Al3Ir2NiSc3 [P-62m] was studied in r²SCAN, where its wavelength at the reflectance minimum equals 580 nm and its reflectance at the local minimum of the reflection spectrum equals 51 %.